Computed values

crystal; space group; case; method; remark; result; measured
Mg4LaAl3; P4/mmm; -; r²SCAN; -; "phonon resistivity ρph perpendicular to c at room temperature 11.30 micro-ohm cm; phonon resistivity ρph parallel to c at room temperature 24.43 micro-ohm cm; electron-phonon coupling constant λ 0.238; electron mean free path (EMFP) at room temperature 15.49 nm"; -
Al5Bi2As2Sb; R3m; -; PET-OMAD-S (machine-learned potential); -; average volume per atom 27.5 A^3/atom; -
lutetium orthoaluminate; R3c; -; r²SCAN; doubtful: two programs disagree under PBEsol; "mean phonon thermal conductivity κph at a temperature of 300 K 7.198 W/(m K); κ_lat ⊥ c at room temperature 6.528 W/(m K); c-axis component of the lattice thermal conductivity tensor at room temperature 8.538 W/(m K); mean phonon thermal conductivity κph at room temperature, excluding phonon-isotope scattering 7.201 W/(m K)"; LuAlO3 (perovskite, Pnma): thermal conductivity = 11 W/(m K) (single crystal, undoped, approximate literature average)
Ti2Rh; I4/mmm; biaxial ε∥ = +0.5%, (100) plane; HSE06; without LO-TO splitting; highest phonon wavenumber at q = 0 (without LO–TO splitting) 367 1/cm; -